Computed values

Crystal, System, Functional, Remark, ¹⁷O quadrupolar coupling constant C_Q [MHz], Quadrupolar asymmetry parameter ηQ
amorphous InGaZnO4 quenched at 270 K/ps, "O atom (bonded to 1 In, 1 Ga and 1 Zn; to 1 In, 1 Ga and 2 Zn without the defect; 2.76 Å from the defect) at an O vacancy (charge 0; the missing O was bonded to 3 In and 1 Ga; nearest metals In at 1.5 Å, In at 2.1 Å, In at 2.4 Å, Ga at 2.8 Å and In at 3.7 Å)", r²SCAN, "such values missed their lab check; a learned potential made the glass; the sign means little, as η is near 1", 3.10, 0.93